Calculated properties

BaMg2Se3 (Cmcm) by r2SCAN+rVV10 → atomic volume 25.7 A^3/atom
orthorhombic HfSiTe3 (Pnma, no. 62) by HSE → calculated min. direct gap 0.40 eV
rhombohedral zinc scandium gallium oxide ZnScGaO4 (R3m, no. 160) by r2SCAN+rVV10 (remark: without LO-TO splitting) → highest-frequency Γ mode without LO–TO splitting 671 cm-1
ZnGaPS (R3m) by G0W0 from r2SCAN (with r2SCAN's spin-orbit coupling added) → calculated G0W0+SOC direct band gap 3.02 eV, calculated G0W0+SOC direct–fundamental gap difference 0.02 eV
(111)-oriented monoclinic dysprosium iron cobalt carbide Dy2Fe15Co2C surface (C2/m, no. 12) by r²SCAN → γ_surf 2.06 J m⁻²
orthorhombic sodium tantalum oxide NaTa3O8 (Ibam, no. 72), temperature: 300, mass of: Na, mass: 2.0 by Boltzmann equation in r2SCAN, with Na's mass set to 2 → coherence fraction κ_C/(κ_P + κ_C) at room temperature from r2SCAN BTE calculations with one element's mass modified 19.91 %, four-phonon scattering fraction for heat-carrying modes at room temperature from the Boltzmann transport equation with r2SCAN and an altered atomic mass for one element 10.3 %, phonon MFP at 50% κ_L accumulation at room temperature from the r2SCAN BTE with the atomic mass of one element modified 11.3 nm, lattice thermal conductivity along the a axis at room temperature from the Boltzmann transport equation in r2SCAN with the atomic mass of one element changed 4.99 W/m·K, κ_l,b (300 K, BTE, r2SCAN, mass substitution on one element) 3.37 W/m·K, lattice thermal conductivity along the c axis at room temperature (BTE, r2SCAN, one element's mass modified) 2.56 W/m·K
(100)-oriented orthorhombic AlZnSbTe surface (Pmm2, no. 25) by r2SCAN+rVV10 → γ_surf 0.55 J m⁻²
trigonal dysprosium manganese oxide DyMn2O6 (P-31m, no. 162) by r²SCAN → bulk modulus B 176 GPa
tetragonal yttrium silver telluride Y5AgTe4 (I4/m, no. 87) by r2SCAN+rVV10 → atomic volume 28.5 A^3/atom
orthorhombic La3As2Se (Immm, no. 71) by r2SCAN+rVV10 → net magnetic moment μ 0.00 μ_B/atom
hexagonal niobium nitride Nb5N6 (P63/mcm, no. 193) by r²SCAN → net magnetic moment μ 0.00 μ_B/atom
monoclinic silver indium aluminum telluride AgInAl4Te8 (C2, no. 5) by HSE → calculated min. direct gap 1.21 eV
rhombohedral Cs2BaTe2O6 (R-3m, no. 166) by HSE → calculated min. direct gap 4.84 eV
PbLu2Te4 (P2/m) by Boltzmann equation in r2SCAN+rVV10 → fraction of the phonon thermal conductivity carried by interband tunneling at room temperature (r2SCAN BTE) 6.68 %, ratio of maximum to minimum directional lattice thermal conductivity at room temperature from the Boltzmann transport equation with the r2SCAN functional 1.73, smallest eigenvalue of the κ_L tensor at room temperature (r2SCAN-BTE) 1.10 W/m·K, mean relative spectral width of the phonon modes at room temperature from Boltzmann transport theory at the r²SCAN level 2.38 %, average κ_L at room temperature (BTE, r2SCAN) 1.52 W/m·K
cubic scandium tin oxide Sc6Sn2O (Fm-3m, no. 225) by r²SCAN → width of the hyperbolic energy window 0.00 eV, chroma √(a*² + b*²) 3, L* 69, red–green coordinate a* 1, b* -2, minimum principal-axis plasma energy ħω_p,min 2.58 eV
cubic scandium germanide Sc3Ge (Pm-3m, no. 221) by G0W0 from r2SCAN → inelastic lifetime τ of 2 eV electrons in the G0W0 approximation 3.2 fs, G₀W₀ IMFP for 2 eV electrons 0.9 nm, G₀W₀ IMFP for 5 eV electrons 0.189 nm, G0W0 quasiparticle lifetime of holes 2 eV below the Fermi level 4.4 fs, hot-hole inelastic mean free path λ_h at 2 eV from one-shot GW 1.2 nm
(11-20)-oriented rhombohedral ZnHgSeS surface (R3m, no. 160) by r2SCAN+rVV10 → IP 5.88 eV
La2MnZrO6 (P21/c) by r2SCAN+U → bulk modulus B 150 GPa
tetragonal Rb3TaO8 (I-42m, no. 121) by Boltzmann equation in r2SCAN → fraction of the phonon thermal conductivity carried by interband tunneling at room temperature (r2SCAN BTE) 30.76 %, ratio of maximum to minimum directional lattice thermal conductivity at room temperature from the Boltzmann transport equation with the r2SCAN functional 1.11, smallest eigenvalue of the κ_L tensor at room temperature (r2SCAN-BTE) 0.72 W/m·K, mean relative spectral width of the phonon modes at room temperature from Boltzmann transport theory at the r²SCAN level 7.30 %, average κ_L at room temperature (BTE, r2SCAN) 0.77 W/m·K, r²SCAN κ_l,avg at room temperature and grain size d = 20 nm 0.607 W/m·K
Ag3CuCl4 (Pmn21), (010) surface by r2SCAN+rVV10 → γ_surf 0.27 J m⁻²
chalcopyrite CuAlS2 (I-42d) by Boltzmann equation in r2SCAN → fraction of the phonon thermal conductivity carried by interband tunneling at room temperature (r2SCAN BTE) 1.82 %, ratio of maximum to minimum directional lattice thermal conductivity at room temperature from the Boltzmann transport equation with the r2SCAN functional 1.03, smallest eigenvalue of the κ_L tensor at room temperature (r2SCAN-BTE) 6.87 W/m·K, mean relative spectral width of the phonon modes at room temperature from Boltzmann transport theory at the r²SCAN level 2.40 %, average κ_L at room temperature (BTE, r2SCAN) 7.02 W/m·K
Na3V3O8 (C2/c) by r2SCAN+U → bulk modulus B 69 GPa
Zn2SiSe4 (I-4), temperature: 600, bands: hse06, carriers: holes, doping: 19 by strained cells' stresses (r2SCAN+rVV10) → AMSET input longitudinal modulus 89 GPa
hexagonal calcium indium phosphide CaIn2P2 (P63/mmc, no. 194) by r2SCAN+rVV10 → D_calc 4.49 g cm⁻³, formation energy with respect to competing phases -68 meV/atom, E_coh 3.69 eV atom⁻¹
tetragonal barium telluride BaTe3 (P-421m, no. 113) by HSEsol → net magnetic moment μ 0.00 μ_B/atom
cubic gallium bismuth arsenide Ga4Bi3As (P-43m, no. 215) by r2SCAN+rVV10 → width of the hyperbolic energy window 0.00 eV, chroma √(a*² + b*²) 1, L* 70, red–green coordinate a* 0.00, b* -1, solar absorptance α_s (flat surface) 56 %
SrPt3O6 (Cmmm) by r²SCAN → heat of formation -1.18 eV atom⁻¹
Nd2C2S (C2/c) by HSE → heat of formation -1.04 eV atom⁻¹
cubic gallium aluminum antimonide Ga7AlSb8 (F-43m, no. 216) by Boltzmann equation in r2SCAN+rVV10 → ratio of maximum to minimum directional lattice thermal conductivity at room temperature from the Boltzmann transport equation with the r2SCAN functional 1.00, smallest eigenvalue of the κ_L tensor at room temperature (r2SCAN-BTE) 35.47 W/m·K, mean relative spectral width of the phonon modes at room temperature from Boltzmann transport theory at the r²SCAN level 0.50 %, average κ_L at room temperature (BTE, r2SCAN) 35.47 W/m·K
sodalite-type Al6Cd4O12Te by Boltzmann equation in r2SCAN → fraction of the phonon thermal conductivity carried by interband tunneling at room temperature (r2SCAN BTE) 5.00 %, mean relative spectral width of the phonon modes at room temperature from Boltzmann transport theory at the r²SCAN level 1.30 %
orthorhombic magnesium mercury zinc selenide Mg2HgZn2Se5 (Cmc21, no. 36), temperature: 300 by r2SCAN+rVV10 → lattice thermal conductivity along [001] at room temperature obtained by solving the BTE with r2SCAN force constants 2.68 W/m·K
cubic intermetallic Rh2MnAl (Fm-3m, no. 225) by r²SCAN → average C_abs/V of a small sphere in water (λ = 400–700 nm) 14.6 μm² per μm³